Calculated properties

DFT (r2SCAN) gives Al$_{4}$Pt$_{2}$Rh (space group R$\bar{3}$m) a main component V$_{zz}$ of the EFG tensor at Rh of 2.10 ×10²¹ V/m² and a η of the EFG at Rh of 0.00.
DFT (r2SCAN) predicts that Ir$_{12}$FeMn$_{3}$ (space group P4/mmm) has a fractional change in magnetic moment per fractional change in volume of 1.14 and a bulk modulus of 290 GPa.
DFT (r2SCAN) gives Pa$_{2}$AgLiS$_{6}$ (space group R3) a m$_{e}$* in the ab plane of 5.5 m_0 and an effective electron mass in the c direction of 5.5 m_0.
DFT (r2SCAN) gives LaAlH6 (space group R-3m) a m*$_{DOS}$ (electrons) of 0.59 m_0, an effective density of states in the conduction band at room temperature of 1.1e+19 cm^-3, a spacing of the two lowest CBs of 0.82 eV, a hole effective mass of 0.94 m_0, a m$_{h}$* (DOS) of 2.5 m_0 and an effective valence band density of states (300 K) of 1e+20 cm^-3.
DFT (r2SCAN) predicts that InPtPdLa (space group R3m) has a Bader volume averaged over La sites of 21.6 Å³, a Bader volume averaged over Pd sites of 22.4 Å³, a Bader volume averaged over Pt sites of 25.9 Å³ and a Bader volume averaged over In sites of 19.5 Å³.
DFT (r2SCAN) gives InAg$_{2}$CaS$_{4}$ (space group I$\bar{4}$2m) a number of electrons in occupied 4d states per Ag atom of 9.7, a centre of gravity of the occupied Ag 4d states with respect to the Fermi energy of -4.17 eV, a number of electrons in occupied 5s states per In atom of 1.0, a centre of gravity of the occupied In 5s states with respect to the Fermi energy of -6.93 eV, a number of electrons in occupied 5p states per In atom of 1.6 and a number of electrons in occupied 3p states per S atom of 4.9.
hybrid DFT (HSE06) gives Cu$_{8}$La$_{6}$P$_{8}$O$_{3}$ (space group C222) a computed band gap E$_{g}$ of 0.00 eV.
DFT (r2SCAN) gives IrRuYP$_{2}$ (space group I$\bar{4}$m2) a number of electrons in occupied 4d states per Y atom of 2.2, a centre of gravity of the occupied Y 4d states with respect to the Fermi energy of -3.58 eV, a number of electrons in occupied 4d states per Ru atom of 7.4, a centre of gravity of the occupied Ru 4d states with respect to the Fermi energy of -3.30 eV, a number of electrons in occupied 5d states per Ir atom of 8.0 and a centre of gravity of the occupied Ir 5d states with respect to the Fermi energy of -4.21 eV.
DFT (r2SCAN) gives Au$_{3}$NaCs$_{4}$ (space group Pmm2) an ε$_{2}$^inter(0.5 eV) of 14, an ε$_{2}$^inter(0.75 eV) of 11, an ε$_{2}$^inter(1 eV) of 8.9, an ε$_{2}$^inter(1.25 eV) of 7.8, an ε$_{2}$^inter(1.5 eV) of 5.7 and an ε$_{2}$^inter(2 eV) of 5.2.
DFT (r2SCAN) gives Zn$_{2}$Pt$_{4}$Ni$_{3}$ (space group C2/m) a bare plasma frequency ω$_{pl}$ of 4.52 eV, an rms Fermi velocity ⟨v_F²⟩^(1/2) of 4.41 ×10⁵ m/s, a product of resistivity and mean free path of 14.0 ×10⁻¹⁶ Ω m², a min. plasma freq. of 4.28 eV, a maximum plasma energy ħω_p of 4.90 eV and a ρλ product along the best axis of 12.7 ×10⁻¹⁶ Ω m².
DFT (r2SCAN) predicts that PbTl$_{2}$P$_{2}$O$_{7}$ (space group R32) has a heat of formation of -1.91 eV atom⁻¹.
DFT (r2SCAN) predicts that Co$_{7}$W (space group Fm$\bar{3}$m) has an absorption cross section per unit volume of a small sphere in water from 400 to 700 nm of 8.8 μm²/μm³ and an absorption cross section per unit volume of a small sphere in water from 700 to 1350 nm of 2.6 μm²/μm³.
DFT (r2SCAN) gives Co$_{8}$Y$_{3}$La (space group R3m) a partial DOS of La 5d states at E$_{F}$ per eV and La atom of 0.25, a partial DOS of La 4f states at E$_{F}$ per eV and La atom of 0.071, a partial DOS of Y 4d states at E$_{F}$ per eV and Y atom of 0.25 and a partial DOS of Co 3d states at E$_{F}$ per eV and Co atom of 0.66.
r²SCAN + spin-orbit coupling predicts that Be$_{2}$RbCsAs$_{2}$ (space group Cm) has a spin-orbit-induced spin splitting in the valence band of 0.00 meV, a VB spin-splitting coefficient α of 0.09 eV Å and a spin splitting Δ$_{CB}$ of 3 meV.
r²SCAN+rVV10 gives PaYRb$_{2}$Te$_{4}$ (space group P2/m) a heat of formation of -1.39 eV atom⁻¹.
DFT (r2SCAN) gives Sn$_{4}$Au$_{6}$CaSr$_{3}$ (space group R$\bar{3}$m) a bare Drude plasma energy of 3.35 eV, a minimum unscreened plasma energy over polarizations of 2.51 eV, a lowest plasmon energy of 11.61 eV, a localized surface plasmon resonance quality factor −ε$_{1}$/ε$_{2}$ at 633 nm of 0.15, a solar absorptance at zero transmittance of 40 % and a visible light transmission (VLT) through a 10 nm film of 27 %.
DFT (r2SCAN) gives IrNi$_{2}$B (space group Cmcm) a fractional change in magnetic moment per fractional change in volume of 2.83 and a bulk modulus of 270 GPa.
DFT (r2SCAN) predicts that CaBa$_{2}$ (space group R$\bar{3}$m) has a Ba–Ca nearest-neighbor distance of 4.20 Å.
DFT (r2SCAN) predicts that ZnCoY$_{2}$ (space group Amm2) has a heat of formation of -0.18 eV atom⁻¹.
r²SCAN+rVV10 predicts that Cu$_{2}$PbTl$_{2}$Br$_{6}$ (space group C2/m) has a mean Bader charge on thallium atoms of 0.72 e, a mean Bader charge on lead atoms of 1.18 e, a mean Bader charge on copper atoms of 0.50 e and a mean Bader charge on bromine atoms of -0.60 e.
r²SCAN + spin-orbit coupling gives VS3 (space group P21/m) a m$_{L}$(V) with the spin axis along [0.42 0.05 1] of -0.011 Bohr magnetons and a m$_{L}$(V) with the spin axis along [1 0.60 −0.06] of -0.013 Bohr magnetons.
r²SCAN+rVV10 gives KGaSnTe3 (space group Cmcm) a real part of the relative permittivity at 633 nm of 14 and an ε$_{2}$ at 633 nm of 5.5.
DFT (r2SCAN) predicts that Cr4AsP3 (space group Pmm2) has a heat of formation of -0.51 eV atom⁻¹.
r²SCAN+U gives VMn$_{2}$O$_{4}$ (space group P1) a net spin moment of 0.50 Bohr magnetons per atom.